1. amorphous HfO2 surface bearing 6.7 OH groups per nm², reaction O-H* + Hf(MeCp)2Me(OMe) → O-Hf(MeCp)2Me* + MeOH (Hf(MeCp)2Me(OMe) = methoxo(methyl)bis(methylcyclopentadienyl)hafnium) at a full inhibitor layer of butylphosphonic acid (bound by BuPO3H2 + OH* → PC4H10O3* + H2O; 3.3 per nm²), less one molecule per cell,, 1.19 nm² cell: HSE06-D3(BJ)//r2SCAN+rVV10 (remark: not checked against measurements; from a constrained structure, not a true saddle; one patch of a glass that a learned potential made) transition-state energy (relative to the separated reactants) -0.33 eV, activation barrier (from the adsorbed state) 0.95 eV, shift of the transition-state energy by the inhibitor (inhibited less uninhibited surface, each at its best site) 0.52 eV
2. amorphous SiO2 surface bearing 4.1 OH groups per nm², reaction [C4H12NSi]* + Ru(PhEt)(Et-chd) → [C4H12NSi]Ru(PhEt)* + Et-chd (Ru(PhEt)(Et-chd) = (1-ethyl-1,4-cyclohexadiene)(ethylbenzene)ruthenium) at a full inhibitor layer of bis(dimethylamino)dimethylsilane (bound by SiMe2(NMe2)2 + H* → SiC4H12N* + C2H7N; 2.1 per nm²), 1.45 nm² cell: r2SCAN+rVV10 (remark: not checked against measurements; a spectator ligand has slipped on or left its metal; from a constrained structure, not a true saddle; one patch of a glass that a learned potential made; the slab has a lower form; the true top may be higher) transition-state energy (relative to the separated reactants) 2.58 eV, activation barrier (from the adsorbed state) 3.44 eV
3. Mo(110) (clean surface), reaction MoO2Cl2 → MoO2Cl2* (between the inhibitors) at a full inhibitor layer of butylamine (bound by BuNH2 → C4H10N* + ½ H2; 5.9 per nm²), less one molecule per cell,, 1.54 nm² cell: rev-vdW-DF2//r2SCAN+rVV10 (remark: not checked against measurements; the inhibitors move aside, over an unknown barrier; the top may be a constrained point on the way into the layer) transition-state energy (relative to the separated reactants) 0.53 eV
4. a-Si3N4 slab terminated by NH2 (4.3 nm⁻²) and NH (4.3 nm⁻²), reaction N-H* + MoO2Cl2 → N-MoO2Cl* + HCl at a full inhibitor layer of butyltrihydroxysilane (bound by Si(nBu)(OH)3 + NH2* → SiC4H11O3* + NH3; 3.4 per nm²), less one molecule per cell,, 1.16 nm² cell: optB88-vdW//r2SCAN+rVV10 (remark: not checked against measurements; an unconfirmed saddle; its edge-sharing tetrahedra may be unusually reactive; one patch of a glass that a learned potential made; the reference layer relaxed to a lower form; the slab has a lower form) transition-state energy (relative to the separated reactants) -1.02 eV, activation barrier (from the adsorbed state) 0.33 eV